Calculated properties

formula & symmetry & case & functional & remark & result \\
\hline
α-quartz SiO2 & P3221 & Sn on Si's site next to interstitial H, in its lowest form at each charge & HSE & the supercell may bias an open shell's anisotropy; not checked against measurements & lowest principal value of the elastic dipole (positive if it expands the crystal) (charge 0) 3.6 eV; middle principal value of the elastic dipole (positive if it expands the crystal) (charge 0) 5.5 eV; highest principal value of the elastic dipole (positive if it expands the crystal) (charge 0) 10.6 eV \\
wurtzite AlN & - & Hf(Al)–Ge(Al) pair, most stable configuration of each charge state & HSE & not checked against measurements & lowest principal value of the elastic dipole (positive if it expands the crystal) (charge -2, Fermi level at the valence band top) 12.9 eV; middle principal value of the elastic dipole (positive if it expands the crystal) (charge -2, Fermi level at the valence band top) 28.6 eV; highest principal value of the elastic dipole (positive if it expands the crystal) (charge -2, Fermi level at the valence band top) 31.0 eV \\
baddeleyite-type HfO₂ & - & Oᵢ–Nb(Hf) pair, most stable configuration of each charge state & DD-r2SCAN & the supercell may bias an open shell's anisotropy; not checked against measurements & lowest principal value of the elastic dipole (positive if it expands the crystal) (charge -2, Fermi level at the valence band top) -2.2 eV; middle principal value of the elastic dipole (positive if it expands the crystal) (charge -2, Fermi level at the valence band top) 1.4 eV; highest principal value of the elastic dipole (positive if it expands the crystal) (charge -2, Fermi level at the valence band top) 9.7 eV \\
ZB InP & - & V(In)–Y(In) pair, at the global minimum of its migration energy profile & HSE & a rival form or path lies close; the same calculation in r2SCAN missed its lab check & lowest principal value of the elastic dipole (positive if it expands the crystal) (charge -3, Fermi level at the valence band top) -5.2 eV; middle principal value of the elastic dipole (positive if it expands the crystal) (charge -3, Fermi level at the valence band top) -3.2 eV; highest principal value of the elastic dipole (positive if it expands the crystal) (charge -3, Fermi level at the valence band top) -3.0 eV \\
4H-SiC & P63mc & vanadium (V, which isn't a vacancy) on Si's site next to interstitial C, in its lowest form at each charge & r²SCAN & not checked against measurements & lowest principal value of the elastic dipole (positive if it expands the crystal) (charge 0) 8.3 eV; middle principal value of the elastic dipole (positive if it expands the crystal) (charge 0) 16.0 eV; highest principal value of the elastic dipole (positive if it expands the crystal) (charge 0) 35.3 eV \\
alpha-Al₂O₃ & - & Hf(Al)–Ge(Al) pair, most stable configuration of each charge state & HSE & the supercell may bias an open shell's anisotropy; not checked against measurements & lowest principal value of the elastic dipole (positive if it expands the crystal) (charge -1, Fermi level at the valence band top) 19.0 eV; middle principal value of the elastic dipole (positive if it expands the crystal) (charge -1, Fermi level at the valence band top) 48.0 eV; highest principal value of the elastic dipole (positive if it expands the crystal) (charge -1, Fermi level at the valence band top) 48.0 eV \\
zinc-blende GaAs & F-43m & Fe on Ga's site next to a vacancy of Ga, in the lowest form on its migration path & r²SCAN & this method missed its lab check & lowest principal value of the elastic dipole (positive if it expands the crystal) (charge -3, Fermi level at the valence band top) -7.3 eV; middle principal value of the elastic dipole (positive if it expands the crystal) (charge -3, Fermi level at the valence band top) -5.9 eV; highest principal value of the elastic dipole (positive if it expands the crystal) (charge -3, Fermi level at the valence band top) -5.3 eV \\
rutile GeO2 & P42/mnm & Al on Ge's site next to Si on Ge's site, in its lowest form at each charge & HSEsol & not checked against measurements & lowest principal value of the elastic dipole (positive if it expands the crystal) (charge -1, Fermi level at the valence band top) -10.9 eV; middle principal value of the elastic dipole (positive if it expands the crystal) (charge -1, Fermi level at the valence band top) -8.1 eV; highest principal value of the elastic dipole (positive if it expands the crystal) (charge -1, Fermi level at the valence band top) -5.3 eV \\